Calculated properties

[rev-vdW-DF2] MoSi2(112) surface reaction HN(CH3)2* → N(CH3)2* + H* (tetragonal structure, Si-terminated slab, 14.5 at./nm² of preadsorbed Si), slab area 1.24 × 10⁻¹⁴ cm² per cell (remark: this method missed its lab check on clean surfaces' barriers; the layer is metastable): transition-state energy relative to the separately adsorbed products = 1.30 eV, TS energy vs. gas-phase reactant = -0.62 eV, difference in gas-referenced transition-state energy between the covered and clean surfaces (covered − clean) = -0.19 eV
[RPBE//rev-vdW-DF2] reaction OH* → H* + O* on Co/Si-terminated CoSi(100) precovered with 15.4 Si per nm², slab area 1.17 × 10⁻¹⁴ cm² per cell (remark: the surface itself rearranges; the layer rearranges into a higher form than its reference, and a lower one may exist; the barrier may be too high, as the path starts above the reactants' lowest state): transition-state energy relative to the separately adsorbed products = 1.93 eV